First-principles data

| formula | space group | case | functional | remark | result |
|---|---|---|---|---|---|
| AlGa3NP3 | Pmm2, orthorhombic | - | r2SCAN | - | calculated largest energy gap near the Fermi level 1.121 eV; calculated highest occupied to lowest unoccupied eigenvalue gap 1.121 eV |
| SrNi2ZnF8 | Cmmm | - | PET-OMat-S (machine-learned potential) | - | bulk modulus K 85 GPa |
| AlIn2PAs2 | P3m1, trigonal | neutral indium vacancy (site 3 of 4), 48-site supercell | AM05 | doubtful: a missing or small moment may come from starting with too little spin, or none | calculated highest occupied to lowest unoccupied eigenvalue gap 0.000 eV |
| Mn5Co6Ge | Immm | - | PBEsol | - | density of states within about 0.4 eV of the Fermi energy 0.655 states/eV per atom; spin polarization P close to the Fermi level 77.30 %; largest local spin magnetic moment μ_spin 2.792 Bohr magnetons |
| Sn3GeRuP4 | P1, triclinic | - | HSE06 | - | density 5.810 g cm⁻³; average nearest-neighbor distance 2.433 Å; lattice parameter a 5.304 Å; b 6.005 Å; lattice constant c 6.661 Å; avg. distance from Ge to its 4 NNs 2.450 Å |
| CrRbSe2 (11-20) | P-3m1, trigonal | t_film = 3.8 Å | optB86b-vdW+U+SOC | doubtful | electron work function 3.55 eV |
| Cr3Sn | Pm-3n | - | MACE-MPA-0 (machine-learned potential) | - | cell volume per atom 13.8 Å³ per atom |
| Sn3Nb2 (1 1 0) | Cmce, orthorhombic | t_film = 11.2 Å | HSE03 | - | electron work function 4.45 eV |